DFT results

Within GLLB-SC, B4N3P (space group R-3m) (under +3% shear between [1-100] and [11-20]) is found to have a hole mass (harmonic mean over directions) of 1.193 m_e.